formula, symmetry, case, theory, remark, substitution energy [eV]
Cs3Bi2Cl9, P321, "Cd substituting for Bi, 1 in 4", r2SCAN meta-GGA, doubtful, 1.38